Computed values

MACE-MPA-0 (machine-learned potential) run on ordered Mg0.25Cd0.75Se0.75Te0.25 in P3m1 finished: shear modulus (Hill average) = 14.01 GPa, Young's modulus (Hill average) = 37.51 GPa, elastic constant C11 = 58.65 GPa, elastic constant C12 = 32.20 GPa, elastic constant C13 = 25.49 GPa, elastic constant C33 = 65.46 GPa
evGW0@r2SCAN run on Ir4S3OCl4 in P3m1 finished: calculated band gap = 2.29 eV
LDA (VWN) run on La3CSb in Pm-3m finished: calculated band gap = 0.00 eV
DFT-HSE06 run on Y-Zr-Cu compound YZr2Cu in P4mm finished: calculated band gap = 0.00 eV
r2SCAN+D3(BJ) run on ordered AgBr0.5I0.5Cl in P1 finished: mean distance from I to its 2 nearest neighbours = 2.767 Å
PET-OMat-S (machine-learned potential) run on hafnium bismuth nitride Hf2BiN in P63/mmc (remark: doubtful: it relaxed to a cell whose proportions differ from the given one's by over 8%) finished: shear modulus (Hill average) = 33.44 GPa, Young's modulus (Hill average) = 92.66 GPa, elastic constant C11 = 196.2 GPa, elastic constant C12 = 98.01 GPa, elastic constant C13 = 120.9 GPa, elastic constant C33 = 147.6 GPa
DFT-r2SCAN run on thallium nickel fluoride TlNiF6 in R-3 (remark: without LO-TO splitting) finished: highest zone-center phonon frequency = 532 cm-1
DFT-r2SCAN run on BAl4Sb5 in I-4 finished: lowest optical phonon at the zone centre (negative if imaginary) = 86.25 cm⁻¹, mean electronic relative permittivity = 11.24, long-wavelength refractive index (mean over directions) = 3.353